First-principles data

Q: What does one-shot HSE06 on r²SCAN+rVV10 orbitals and geometries give for a slab model of the antipolar orthorhombic Pbca Hf0.5Zr0.5O2 (100) surface (free-standing, 6 cation layers) (indexed on a 10.0 × 5.2 × 5.1 Å cell, Hf and Zr in alternate planes, with 2 × (O added as a peroxide) on each face per 27 Å² cell) (remark: not checked against measurements)?
A: The surface energy σ (mean of both faces, relative to the crystal and free O2 at 0 K) is 2.2 J/m², the energy above the monoclinic bulk (space group P21/c), with O2 referenced to the free molecule at 0 K is 656.2 meV per cation and the relative energy of the parent bulk polymorph, referenced to bulk monoclinic P21/c is 54.8 meV per cation.

Q: What does r²SCAN on r²SCAN+rVV10 geometries give for a free-standing (111) film of 5 cation layers cut from monoclinic (P21/c) HfO2 (with 3 HCl taken up on each face per 49 Å² cell) (remark: not checked against measurements)?
A: The surface energy σ (mean of both faces, relative to the crystal and free HCl at 0 K) is 0.1 J/m² and the energy above the monoclinic bulk (space group P21/c), with HCl referenced to the free molecule at 0 K is 19.6 meV per cation.